Simulation summary

At the r2SCAN+rVV10 level, monoclinic K$_{3}$AgZr$_{2}$Se$_{6}$ (space group C2/m) shows a nearest neighbours (Zr–Se) of 2.71 Å, a nearest neighbours (Ag–Se) of 2.87 Å and a nearest neighbours (K–Se) of 3.14 Å.